DFT results

crystal  space group  case  theory  result
CdBiCsCl₆  P312, #149  -  r2SCAN+rVV10  theoretical band gap 4.51 eV
Co2O3  R-3c  -  r2SCAN, of the electrons alone, at long wavelengths  refractive index 3.506; birefringence 0.209
HfTe₆Cl₆  Pbcm, #57  -  r2SCAN+rVV10  static permittivity 17.1
AlSrGeH  P3m1, #156  temperature: 300, bands: hse06, carriers: holes, doping: 19  strained cells' stresses (r2SCAN)  longitudinal modulus, as AMSET was given it 112 GPa
chalcopyrite CuBSe₂  -  -  r2SCAN+rVV10, averaged at 300 K  mean hole mass 0.56 mₑ
Na2Sm3Hg2Tl2  I4/mmm  -  PBEsol, at 300 K with vibrations  volume at 300 K with vibrations by PBEsol 27.72 Å³ per atom
L12 Rh₃Ta  -  -  phonons alone in r2SCAN, at 300 K  mean free path of electrons at 300 K in r2SCAN 13.9 nm
La₂CaO₃Te  C2/m, #12  -  PBE0  band gap by PBE0 3.60 eV